Calculated properties

With GGA-PBEsol, we obtain for orthorhombic Ti2Zn3Rh3 (Fmmm) a heat of formation of -0.52 eV per atom.
Calculations on a 2D slab of t-BaSnF4 (1 layer) with PBE+D3(BJ) yield a heat of formation of -3.13 eV per atom.
With r²SCAN+rVV10, we obtain for orthorhombic Y2Ni2Ge (Immm) (remark: doubtful: it includes the strain energy of another functional's geometry) a heat of formation of -0.64 eV per atom.
With PBEsol+D3(BJ), we obtain for GeSiO4 (P21) (remark: doubtful: it includes the strain energy of another functional's geometry) a heat of formation of -2.10 eV per atom.
With MACE-MPA-0 (machine-learned potential), we obtain for a 2D slab of rhombohedral CuAl2S4 (R3m) (1 layer) (remark: doubtful: it includes the strain energy of another functional's geometry) a heat of formation of -0.76 eV per atom.
With LDA, we obtain for orthorhombic ordered CsPbCl1.5I1.5 (Pmmm) a heat of formation of -1.45 eV per atom.
With GGA-PBEsol, we obtain for cubic ordered Rb0.25Na0.75F (Pm-3m) a heat of formation of -2.57 eV per atom.
With PET-OMAD-S (machine-learned potential), we obtain for monoclinic Hf3S3Te2Se (C2/m) (remark: doubtful: it includes the strain energy of another functional's geometry) a heat of formation of -1.28 eV per atom.
Calculations on monoclinic ordered Ta0.25Nb0.75P (Cm) with PET-OMat-S (machine-learned potential) yield a heat of formation of -0.97 eV per atom.
Calculations on PdSeS (Pca21) with vdW-DF-C09 (remark: doubtful: it includes the strain energy of another functional's geometry) yield a heat of formation of -0.32 eV per atom.
Calculations on orthorhombic Sr5CdO6 (Pmmm) with PBE+D3 (remark: doubtful: it includes the strain energy of another functional's geometry) yield a heat of formation of -2.52 eV per atom.
With LDA, we obtain for trigonal ZrMoTeO8 (P3m1) (remark: doubtful: it includes the strain energy of another functional's geometry) a heat of formation of -2.08 eV per atom.
With MS2, we obtain for orthorhombic Li4GeO4 (Cmcm) (remark: doubtful: it includes the strain energy of another functional's geometry) a heat of formation of -2.00 eV per atom.
Calculations on FeNi2 (I4/mmm) with GGA-PBE yield a heat of formation of -0.05 eV per atom.
Calculations on a 2D slab of monoclinic MoSeTe (Cm) (1 layer) with vdW-DF-C09 (remark: doubtful: it includes the strain energy of another functional's geometry) yield a heat of formation of -0.31 eV per atom.
Calculations on TiNbO4 (Cmmm) with GGA-PBE yield a heat of formation of -2.81 eV per atom.
With GGA-PBE, we obtain for AuSbTe2 (R3m) a heat of formation of -0.06 eV per atom.
With PBE+D3(BJ), we obtain for monoclinic SbSI (P21/m) (remark: doubtful: it includes the strain energy of another functional's geometry) a heat of formation of -0.52 eV per atom. In experiments on SbSI (phase not stated), the formation enthalpy is -25.4 kcal/mol (vapour pressure measurement).
Calculations on orthorhombic ordered Ga0.8Al0.2P (Imm2) with r²SCAN yield a heat of formation of -0.57 eV per atom.
Calculations on monoclinic Hf2TiGeO8 (P2) with GGA-PBE yield a heat of formation of -2.91 eV per atom.
Calculations on Cs2AgInCl6 double perovskite with PBE+D3 (remark: doubtful: it includes the strain energy of another functional's geometry) yield a heat of formation of -1.69 eV per atom.
With WC, we obtain for rhombohedral Rb2Sn2O3 (R-3m) (remark: doubtful: it includes the strain energy of another functional's geometry) a heat of formation of -1.43 eV per atom.
With LAK, we obtain for monoclinic Fe3Ni2 (C2/m) (remark: doubtful: it includes the strain energy of another functional's geometry) a heat of formation of 0.00 eV per atom.
With PET-OMat-S (machine-learned potential), we obtain for rhombohedral Ti5Co (R-3m) a heat of formation of -0.10 eV per atom.